{"compound": "Ag3CuIn2", "space_group": "Amm2", "method": "LDA", "DOS within ~0.2 eV of E_F [states/eV per atom]": 0.266}
{"compound": "Rb2Cd2SbBi", "space_group": "P4mm", "system": "on the lattice of Rb2Cd2AsBi", "method": "LAK", "DOS within ~0.2 eV of E_F [states/eV per atom]": 0.056}
{"compound": "Pd6NiAl", "space_group": "P4/mmm", "method": "optPBE-vdW", "DOS within ~0.2 eV of E_F [states/eV per atom]": 1.528}
{"compound": "SnV2S5Te", "space_group": "P3m1", "method": "r2SCAN+D3(BJ)", "DOS within ~0.2 eV of E_F [states/eV per atom]": 0.123, "DOS spin polarization near E_F [%]": 84.74, "maximum local spin moment [μB]": 1.260}
{"compound": "PuNi5", "space_group": "P6/mmm", "system": "+0.5% biaxial strain in the (0001) plane", "method": "PBEsol+SOC", "DOS within ~0.2 eV of E_F [states/eV per atom]": 1.819, "maximum local spin moment [μB]": 4.329, "maximum absolute m_orb over all atomic sites [μB]": 3.088}
{"compound": "TaReGe", "space_group": "P-62m", "system": "at the lattice parameters of TaCrGe", "method": "HSE06", "DOS within ~0.2 eV of E_F [states/eV per atom]": 0.518}
{"compound": "Ti2Mo2Ru", "space_group": "I4/mmm", "system": "-2.4% strain applied along the [100] axis", "method": "PBEsol", "DOS within ~0.2 eV of E_F [states/eV per atom]": 0.482, "strain energy per atom [meV/atom]": 10.83, "longitudinal stress in uniaxial tension (+) or compression (−) [GPa]": -9.447}
{"compound": "HfMn2Ga4", "space_group": "Immm", "method": "PBEsol", "DOS within ~0.2 eV of E_F [states/eV per atom]": 0.492, "DOS spin polarization near E_F [%]": 2.39, "maximum local spin moment [μB]": 2.821}
{"compound": "Zn3CuS4", "space_group": "P-43m", "system": "+1% strain applied along the [111] axis", "method": "PBEsol", "DOS within ~0.2 eV of E_F [states/eV per atom]": 0.570, "strain energy per atom [meV/atom]": 0.535, "longitudinal stress in uniaxial tension (+) or compression (−) [GPa]": 0.962}
{"compound": "V2TiSi2C5", "space_group": "P3m1", "system": "(0001) biaxial strain, ε = +0.5%", "method": "mBEEF", "remark": "doubtful: the average over energy may be far from the value at the Fermi level itself, and can even change the other way", "DOS within ~0.2 eV of E_F [states/eV per atom]": 0.386}
{"compound": "SrPtGa6", "space_group": "P4/mmm", "method": "HSEsol", "DOS within ~0.2 eV of E_F [states/eV per atom]": 0.240}
{"compound": "Pt4Zr4CN", "space_group": "C2/m", "method": "HSE06", "DOS within ~0.2 eV of E_F [states/eV per atom]": 0.520}
{"compound": "Y2WMoSi2C", "space_group": "Cm", "system": "-2% strain applied along the [001] axis", "method": "LDA", "DOS within ~0.2 eV of E_F [states/eV per atom]": 0.282}
{"compound": "CuBi", "space_group": "Pmma", "system": "(001) biaxial strain, ε = +1%", "method": "LDA", "remark": "doubtful", "DOS within ~0.2 eV of E_F [states/eV per atom]": 0.348}
{"compound": "Ni2Co4Al3", "space_group": "P-3m1", "method": "HSEsol", "DOS within ~0.2 eV of E_F [states/eV per atom]": 0.205, "DOS spin polarization near E_F [%]": 13.70, "maximum local spin moment [μB]": 1.632}
{"compound": "CoRu2Al2", "space_group": "Imm2", "method": "mBEEF", "DOS within ~0.2 eV of E_F [states/eV per atom]": 0.670}
{"compound": "SrCu2Ga2", "space_group": "P4/nmm", "method": "AM05+U+SOC", "DOS within ~0.2 eV of E_F [states/eV per atom]": 0.485}
{"compound": "TiTaPt2AlCu3", "space_group": "Pmm2", "system": "(001) biaxial strain, ε = -2%", "method": "PBEsol", "DOS within ~0.2 eV of E_F [states/eV per atom]": 0.626, "strain energy per atom [meV/atom]": 5.553, "mean in-plane stress (negative in compression) [GPa]": -3.082}
{"compound": "InGe", "space_group": "F-43m", "method": "AM05", "DOS within ~0.2 eV of E_F [states/eV per atom]": 0.680, "mean Fermi velocity ⟨v_F⟩ [10⁵ m/s]": 6.876, "elastic modulus C11 [GPa]": 40.27, "elastic modulus C12 [GPa]": 43.55, "elastic modulus C44 [GPa]": -0.69}
{"compound": "Zn5Cu", "space_group": "P4/mmm", "method": "PBEsol+SOC", "DOS within ~0.2 eV of E_F [states/eV per atom]": 0.322}
{"compound": "Zr2CoPdSi2", "space_group": "C2/m", "method": "LDA", "DOS within ~0.2 eV of E_F [states/eV per atom]": 0.553}
{"compound": "ScPdLiAl", "space_group": "F-43m", "system": "at the lattice parameters of ScNiLiAl", "method": "MS2", "DOS within ~0.2 eV of E_F [states/eV per atom]": 0.729, "mean Fermi velocity ⟨v_F⟩ [10⁵ m/s]": 3.284}
{"compound": "Ir3Ge", "space_group": "Pm-3m", "method": "r2SCAN+SOC", "DOS within ~0.2 eV of E_F [states/eV per atom]": 0.848}
{"compound": "Ba2GaAl", "space_group": "R3m", "method": "TM", "remark": "doubtful", "DOS within ~0.2 eV of E_F [states/eV per atom]": 0.676, "mean Fermi velocity ⟨v_F⟩ [10⁵ m/s]": 2.395}